At the DFT (PBEsol) level, ordered Sn0.5Si0.5O2 (space group C2221) (+1% biaxial strain in the (001) plane) shows a longest center-to-vertex distance in the O coordination polyhedron of 1.645 Å and a perpendicular strain ε⊥ along the (001) normal of -0.308 %.

According to DFT (PBE), ordered Hf0.25Zr0.25Ti0.5O2 (space group Pm) (+1% biaxial strain in the (001) plane) has a longest center-to-vertex distance in the O coordination polyhedron of 2.167 Å and a perpendicular strain ε⊥ along the (001) normal of -1.171 %.

According to DFT (PBE), Sr4AgCuO8 (space group C2/m) (-4.5% biaxial strain in the (001) plane) has a longest center-to-vertex distance in the O coordination polyhedron of 2.100 Å and a perpendicular strain ε⊥ along the (001) normal of 3.310 %.

According to DFT (PBEsol), TiGeO4 (space group Cmmm) (at 2.5 GPa) has a longest center-to-vertex distance in the O coordination polyhedron of 1.976 Å and a volume change of -1.075 %.

At the DFT (PBE) level, monoclinic hafnium oxide (+1.5% uniaxial strain along [010]) shows a longest center-to-vertex distance in the O coordination polyhedron of 2.268 Å and a mean transverse strain ε_trans of -0.583 %.

At the DFT (PBE) level, m-zirconia (+2.25% biaxial strain in the (001) plane) shows a longest center-to-vertex distance in the O coordination polyhedron of 2.345 Å and a perpendicular strain ε⊥ along the (001) normal of -1.868 %.

At the DFT (r2SCAN) level, B-tantalum pentoxide (+1.5% biaxial strain in the (010) plane) shows a longest center-to-vertex distance in the O coordination polyhedron of 2.159 Å and a perpendicular strain ε⊥ along the (010) normal of -1.253 %.

According to DFT (PBE), silica (SiO2) (space group C2/c) (+0.8% biaxial strain in the (010) plane) has a longest center-to-vertex distance in the O coordination polyhedron of 1.638 Å and a perpendicular strain ε⊥ along the (010) normal of 0.291 %.

At the DFT (r2SCAN) level, Sb2O5 (space group P21/c) (+1.6% biaxial strain in the (100) plane) shows a longest center-to-vertex distance in the O coordination polyhedron of 2.149 Å and a perpendicular strain ε⊥ along the (100) normal of -1.205 %.

At the DFT (PBE) level, KBiZr2O6 (space group Pmm2) shows a longest center-to-vertex distance in the O coordination polyhedron of 2.375 Å.

At the DFT (PBE) level, WTiO4 (space group Cmmm) (+2% biaxial strain in the (010) plane) shows a longest center-to-vertex distance in the O coordination polyhedron of 2.033 Å and a perpendicular strain ε⊥ along the (010) normal of -0.867 %.

At the DFT (PBEsol) level, ZnSnO3 (space group C2/m) (+1.2% uniaxial strain along [010]) shows a longest center-to-vertex distance in the O coordination polyhedron of 2.209 Å and a mean transverse strain ε_trans of -0.384 %.

According to DFT-LDA, Na3FeO4 (space group Pmn21) (-0.8% biaxial strain in the (001) plane) has a longest center-to-vertex distance in the O coordination polyhedron of 1.734 Å and a perpendicular strain ε⊥ along the (001) normal of 0.710 %.

At the DFT (PBE) level, Cd4SbB3O10 (space group Cm) (-3% biaxial strain in the (010) plane) shows a longest center-to-vertex distance in the O coordination polyhedron of 2.001 Å and a perpendicular strain ε⊥ along the (010) normal of 2.483 %.

According to DFT (PBEsol), MgCoO2 (space group Pmc21) has a longest center-to-vertex distance in the O coordination polyhedron of 1.985 Å.

According to DFT (PBE), ordered Ba0.5Sr0.5TaO3 (space group Amm2) (at 16 GPa) has a longest center-to-vertex distance in the O coordination polyhedron of 2.075 Å and a volume change of -8.755 %.

According to DFT (PBEsol), lanthanum lutetium oxide (LaLuO3) (space group P21/m) (-1% biaxial strain in the (001) plane) has a longest center-to-vertex distance in the O coordination polyhedron of 2.453 Å and a perpendicular strain ε⊥ along the (001) normal of 1.287 %.

According to DFT (PBE), ordered Mg0.75Hg0.25O (space group Cmmm) has a longest center-to-vertex distance in the O coordination polyhedron of 2.388 Å.

At the DFT (r2SCAN) level, ordered W0.75Mo0.25O3 (space group Amm2) (+1.2% uniaxial strain along [010]) shows a longest center-to-vertex distance in the O coordination polyhedron of 1.905 Å and a mean transverse strain ε_trans of -0.446 %.

According to DFT (r2SCAN), ordered Zr0.75Hf0.25O2 (space group Pmm2) (+2% uniaxial strain along [001]) has a longest center-to-vertex distance in the O coordination polyhedron of 2.672 Å and a mean transverse strain ε_trans of -0.199 %.

At the DFT (PBE) level, InGaScAlO6 (space group Cm) (at 2.5 GPa) shows a longest center-to-vertex distance in the O coordination polyhedron of 2.211 Å and a volume change of -1.794 %.

At the DFT (r2SCAN) level, Ga3AsP2O12 (space group C2) (-0.8% biaxial strain in the (100) plane) shows a longest center-to-vertex distance in the O coordination polyhedron of 1.832 Å and a perpendicular strain ε⊥ along the (100) normal of 0.692 %.

At the DFT (PBEsol) level, orthorhombic lanthanum titanium trioxide (space group Pnma) shows a longest center-to-vertex distance in the O coordination polyhedron of 2.004 Å.

According to DFT (PBEsol), ordered Mg2Zr0.5Ti0.5O4 (space group C2/m) (+1.5% uniaxial strain along [001]) has a longest center-to-vertex distance in the O coordination polyhedron of 2.114 Å and a mean transverse strain ε_trans of -0.429 %.